InP(100)-(2×2), ending in P dimers with one H each, surface P atom (bonded to P and 2 In; level with the surface's top heavy atom; one of 4 alike) by PBEsol ΔSCF on r2SCAN+rVV10 geometries (remark: its lab check passed, but had no case like this) => P 2p3/2 binding energy (referenced to the vacuum level, calibrated to one measured line) 133.55 eV, P 2p3/2 chemical shift referenced to the substrate's own P 2p3/2 line 0.20 eV
bare Mo(110) slab, P atom (bonded to 3 H, and to Mo of the surface) of intact adsorbed PH3, coverage = 0.89/nm2 by r2SCAN ΔSCF on r2SCAN+rVV10 geometries (remark: its lab check passed, but had no case like this; at best metastable, as a reacted form is lower) => P 2p3/2 core-level binding energy relative to EF (calibrated against one experimental peak) 129.56 eV